When trigonal Ag3 Au1 Bi2 In2 Sn2 in P3m1, No. 156 is calculated with hybrid DFT (HSE06) (remark: doubtful: it includes the strain energy of another functional's geometry), the E_mix (ref. SnAu₂InBi and SnAg₂InBi, both P3m1) is 83.71 meV per atom.

When trigonal Ag1 Au1 Bi1 In1 Sn1 in P3m1, No. 156 is calculated with vdW-DF3-opt2 (remark: doubtful: it includes the strain energy of another functional's geometry), the E_mix (ref. SnAu₂InBi and SnAg₂InBi, both P3m1) is 79.73 meV per atom.